Computed values

We ran G0W0+BSE on B-Nb2O5 in C2/c and found that its binding energy E_bind of the lowest momentum-direct exciton is 0.464 eV, its lowest bright exciton energy is 3.607 eV and its n at 589 nm including e–h interaction is 2.504. Experiment gives it a refractive index of 2.64 (B, at 632.8 nm).